DFT results

Calculations on the $\mathrm{B_{C}}$-$\mathrm{Si_{C}}$ associate in diamond (C) (charge 0, spin 1/2, about C3v symmetry, nucleus: C with 3 C at 1.53 to 1.55 Å and 1 B at 1.54 Å, 1.54 Å from the atom with the most spin, mean of 3 alike) with HSE06 yield a principal ¹³C hyperfine coupling constant of smallest magnitude of -3.95 MHz, a ¹³C hyperfine tensor eigenvalue with the second-largest absolute value of -4.86 MHz, a largest-magnitude principal value of the ¹³C hyperfine tensor of 11.8 MHz and a core spin-polarisation contribution to the ¹³C Fermi contact term of -4.54 MHz.
Calculations on the $\mathrm{B_{Si}}$-$\mathrm{Mg_{Si}}$ associate in 4H-SiC (4H polytype, charge 0, spin 3/2, on the quasi-cubic site of Si and the quasi-cubic site of Si, about C1 symmetry, nucleus: C with 3 Si at 1.85 to 1.87 Å and 1 Mg at 2.12 Å, 3.52 Å from the atom with the most spin, mean of 2 alike) with HSE06 (remark: the ground state is unsure) yield a principal ¹³C hyperfine coupling constant of smallest magnitude of -0.39 MHz, a ¹³C hyperfine tensor eigenvalue with the second-largest absolute value of -0.79 MHz, a largest-magnitude principal value of the ¹³C hyperfine tensor of 42.1 MHz and a core spin-polarisation contribution to the ¹³C Fermi contact term of -17.1 MHz.